Computed values

compound	symmetry	system	functional	remark	work function [eV]
YScAgZn (110)	F4̄3m	7.3 Å film	GGA-PBEsol	-	3.57
Nb₈Rh (110)	I4/mmm	13.7 Å film	LDA	-	4.36
Hf₂ZnN (112̄0)	R3̄m	6.4 Å film	r2SCAN+SOC	-	3.31
ScPdP (101̄0)	P6̄2m	17.0 Å film	r2SCAN+SOC	-	2.91
FeIrPt₆ (100)	I4/mmm	3.9 Å film	HSE06	doubtful	5.48
La₂ZnSi (010)	P2₁/m	8.2 Å film	r2SCAN+SOC	-	2.59
Pd8CuIn2	C2/m	(100) surface, 20.0 Å film	r2SCAN+SOC	-	4.41
Mn₂Co₄Ga₂C (101)	I4/mmm	4.2 Å film	PBEsol+SOC	-	4.86
BaSrZnAl (112̄0)	R3m	6.7 Å film	HSE12	-	2.88
TaWGe₂Si₂ (110)	P4/mmm	11.6 Å film	LDA	-	4.61
Zr2Rh2Au	P4/mbm	(100) surface, 3.7 Å film	rev-vdW-DF2	-	4.28
CaAuInGa (010)	Cmc2₁	5.3 Å film	LDA	-	2.97
Ta₅Rh₄Pt (110)	P4/mmm	8.0 Å film	r2SCAN+D3(BJ)+SOC	-	4.57
Sc3Te2S2	C2/m	(110) surface, 10.7 Å film	MS-PBEl	-	4.06
CaPtGa₂	-	(010) slab, about 10 Å thick, with Ba for the outermost Ca	optB88-vdW	-	2.01
YCuPb (101̄0)	P6₃mc	7.9 Å film	HSE03	-	4.34
Mn2Pt5Zn	-	(100) film, about 8 Å thick ({110} on the underlying cubic axes), with Fe for the outermost Mn	r²SCAN	-	4.73
MgZrCo2	Fm-3m	(110) surface, 6.5 Å film	GGA-PBEsol	-	4.15
PtNi₃ (101̄0)	R3̄m	4.5 Å film	LDA	-	5.24
HfMn₄As₂ (001)	P4₂/mnm	9.4 Å film	GGA-PBEsol	doubtful	4.27
Ru₄Ir (101̄1)	R3̄m	4.6 Å film	HSE06	-	5.10
LaZr₂Ir₂ (100)	I4/mmm	9.0 Å film	BEEF-vdW	-	3.74
Sr₂Ag₆Sn	-	(101̄0) slab, about 10 Å thick (on the ordered crystal's own axes), with Au for the outermost Ag	HSE06	-	2.94
Cu₃Zn (111)	Pm3̄m	8.4 Å film	HSE06	-	4.75